PtIrGeSi (space group Pmn21), +1% uniaxial strain along [010] by r2SCAN+rVV10 => electronic DOS in a window of about ±0.2 eV centered on the Fermi energy 0.136 states/eV per atom